Within r²SCAN+rVV10, CaWO4 (001) deposited on 4H SiC (11-20) is found to have an ideal work of separation of 2.27 J m-2, a shortest film–substrate distance of 1.68 Å and an interface dipole of -0.71 eV.